First-principles data

| crystal | case | theory | remark | core-level C 1s binding-energy shift (relative to C bonded to 2 H and 2 C in gaseous BuPO3H2, 1.52 and 1.52 Å from its heavy neighbours) [eV] |
|---|---|---|---|---|
| dried a-SiO2 slab with a free OH coverage of 1.4 nm⁻² and strained Si exposed at the surface | C atom (in C4H10O3P; bonded to 2 H and 2 C; C-C 1.52 Å) of reacted BuPO3H2 (split into C4H10O3P (on Si) and H (on O)), coverage = 0.69/nm2 | HSE06 ΔSCF on r²SCAN+rVV10 geometries | not checked against measurements; one small patch, and a learned potential made the glass; the surface is metastable, as it has a lower form; other products may be lower | 0.01 |